DFT results

Compound & Symmetry & Method & Remark & Energy of formation [eV/atom] & observed \\
\hline
NbCo4Al & F-43m & HSE06 & - & 0.3 & - \\
CdMg₇S₅Se₃ & #156 & HSE06 & doubtful: it includes the strain energy of another functional's geometry & -1.4 & - \\
ordered Hf₀.₇₅Zr₀.₂₅Se₂ & #47 & LAK & doubtful: it includes the strain energy of another functional's geometry & -1.0 & - \\
Ta7Cu6 & R-3m & PET-MAD-S 1.6 (machine-learned potential) & - & 0.0 & - \\
Ga₂SbPAs₂ & #156 & LDA & doubtful: it includes the strain energy of another functional's geometry & -0.1 & - \\
NiCo4 & I4/mmm & PBEsol & - & 0.0 & - \\
HfZr2Pt4Ge4 & Immm & PBEsol & - & -0.8 & - \\
AlVO₄ & #141 & PBEsol & - & -2.5 & - \\
Mg₃Cd₂ZnS₆ & #115 & BEEF-vdW & - & -1.1 & - \\
Hf₂TaVS₈ & #156 & vdW-DF2 & - & -1.4 & - \\
SnSe & #187 & PET-OMat-S (machine-learned potential) & - & -0.3 & SnSe (Pnma): formation enthalpy -21.5 kcal/mol (298 K) \\
Ba3Sr2ZnO6 & C2 & PBEsol & - & -2.4 & - \\
VW₄S₆Se₄ & #156 & r2SCAN+rVV10 & doubtful: it includes the strain energy of another functional's geometry & -0.6 & - \\
MoPtSe₂Te₂ & #164 & RPA@r2SCAN & - & -0.3 & - \\
Sc₂Hf₃N₄ & #164 & r2SCAN & - & -1.9 & - \\
Pt₇Si & #225 & PET-OMAD-S (machine-learned potential) & - & -0.2 & - \\
Nb₅RuGe₂ & #115 & OFR2 & doubtful: it includes the strain energy of another functional's geometry & -0.4 & - \\
SrHg₃Ga & #107 & MACE-MPA-0 (machine-learned potential) & - & -0.3 & - \\
Co2Cu4Al5In3 & C2 & r2SCAN & doubtful: it includes the strain energy of another functional's geometry & -0.1 & - \\
Cr₃Ir₇ & #12 & PBEsol & - & -0.2 & - \\
V₂FeGaN & #123 & LDA & doubtful: it includes the strain energy of another functional's geometry & -0.7 & - \\
Ir2PtNi & P4/mmm & r2SCAN+rVV10 & - & 0.1 & - \\
Mg₂La₃Sn & #65 & r2SCAN & - & -0.4 & - \\
LaV₂Si₂C & #123 & MACE-MPA-0 (machine-learned potential) & - & -0.7 & - \\
La₃CuTiS₇ & #173 & SevenNet-0 (machine-learned potential) & - & -1.8 & - \\
Cd₃Zn₄S₃Se₄ & #160 & MACE-MPA-0 (machine-learned potential) & - & -0.5 & - \\
Sr₂SiPtO₆ & #87 & SevenNet-l3i5+D3(BJ) (machine-learned potential) & - & -2.2 & - \\
C2HgN2Se2 & C2/m & r2SCAN+D4 & - & 0.3 & - \\
Mg₂TiS₄ & #164 & PBEsol & - & -1.3 & - \\
LaPtPb2Si & I4mm & OFR2 & - & -0.5 & - \\
Mg₃Y₃PtAgAl & #174 & r2SCAN-L & - & -0.5 & - \\
HgMn₆S₇ & #119 & MACE-MPA-0 (machine-learned potential) & - & -0.5 & - \\